First-principles data

Crystal; Symmetry; System; Theory; WF [eV]
tetragonal Hf2RuGe2; P4/mbm; (100) face, 9.6 Å thick; MS-PBEl; 3.99
rhombohedral SrMg2Cu2Sn2; R-3m; (10-11) face, 11.5 Å thick; PBEsol; 4.18
tetragonal BaGa4; I4/mmm; (100) face, 11.3 Å thick; PBEsol; 3.60
SrPt2As2; P21/c; (010) surface, 8.9 Å film; PBEsol; 3.97